Computed values

At the PET-MAD-S 1.6 (machine-learned potential) level, LaN<sub>2</sub> (I4/mmm, no. 139) shows a heat of formation of -1.01 eV/atom.
At the r2SCAN+rVV10 level, CaGa2SiN4 (I-42m) shows a heat of formation of -1.00 eV/atom.
At the DFT-LDA level, PtNi3Ge4 (Pm) (remark: doubtful: it includes the strain energy of another functional's geometry) shows a heat of formation of -0.41 eV/atom.
At the rVV10 level, Al<sub>3</sub>GaS<sub>4</sub>I<sub>4</sub> (Cm, no. 8) shows a heat of formation of -1.05 eV/atom.
At the DFT (r2SCAN) level, Ta<sub>3</sub>MoAsP<sub>3</sub> (Amm2, no. 38) shows a heat of formation of -0.83 eV/atom.
According to hybrid DFT (HSE06), Ca<sub>2</sub>Cu<sub>3</sub>AlGe<sub>4</sub> (P-4m2, no. 115) has a heat of formation of -0.40 eV/atom.
According to r2SCAN+D3(BJ), ZrNb<sub>2</sub>MoS<sub>8</sub> (Pmm2, no. 25) has a heat of formation of -1.28 eV/atom.
According to TM, Cu<sub>2</sub>HgGeS<sub>3</sub>Se (Cm, no. 8) (remark: doubtful: it includes the strain energy of another functional's geometry) has a heat of formation of -0.24 eV/atom.
According to TM, KNaPH (P3m1, no. 156) (remark: doubtful: it includes the strain energy of another functional's geometry) has a heat of formation of -0.35 eV/atom.
At the r2SCAN+D3(BJ)+SOC level, MgGaAlSe<sub>2</sub>Te<sub>2</sub> (P1, no. 1) (remark: doubtful: it includes the strain energy of another functional's geometry) shows a heat of formation of -0.82 eV/atom.
According to DFT (r2SCAN), Cu<sub>3</sub>Ru<sub>3</sub>Ir<sub>2</sub> (P-3m1, no. 164) has a heat of formation of 0.10 eV/atom.
At the PBEsol+D3(BJ) level, a 2D sheet of MgB<sub>2</sub>F<sub>8</sub> (C2/m, no. 12) (1L) (remark: doubtful: it includes the strain energy of another functional's geometry) shows a heat of formation of -3.04 eV/atom.
At the DFT (r2SCAN) level, BaYZn2Ge2 (P-3m1) shows a heat of formation of -0.66 eV/atom.
According to SevenNet-0 (machine-learned potential), HfTiGe2O8 (Imm2) has a heat of formation of -2.42 eV/atom.
At the r2SCAN+D3(BJ) level, Cs<sub>2</sub>CuAgO<sub>2</sub> (Fmmm, no. 69) shows a heat of formation of -0.97 eV/atom.
At the DFT (PBEsol) level, BaSrCa<sub>2</sub>Sn<sub>2</sub> (Pmn2<sub>1</sub>, no. 31) shows a heat of formation of -0.72 eV/atom.
At the DFT (PBEsol) level, ScZr<sub>7</sub> (Immm, no. 71) shows a heat of formation of -0.01 eV/atom.
At the r2SCAN+D3(BJ)-ATM+SOC level, TiNbMoAl (P4mm, no. 99) shows a heat of formation of -0.31 eV/atom.
At the hybrid DFT (HSE06) level, NP-LaPdSn shows a heat of formation of -1.08 eV/atom.
At the DFT (PBEsol) level, Ba5CaO6 (C2/m) (remark: doubtful: two programs disagree under PBEsol) shows a heat of formation of -2.67 eV/atom.
At the MACE-MPA-0+D3(BJ) (machine-learned potential) level, ZnSnO<sub>3</sub> (Pnc2, no. 30) shows a heat of formation of -1.71 eV/atom.
At the PET-OMat-S (machine-learned potential) level, ScPt<sub>5</sub>Zn<sub>4</sub> (P4/mmm, no. 123) shows a heat of formation of -0.69 eV/atom.
At the hybrid DFT (HSE06) level, Mg<sub>2</sub>SiGeO<sub>6</sub> (C2/m, no. 12) shows a heat of formation of -2.41 eV/atom.
At the vdW-DF-cx level, Ti3SiGe5 (C2) (remark: doubtful: it includes the strain energy of another functional's geometry) shows a heat of formation of -0.48 eV/atom.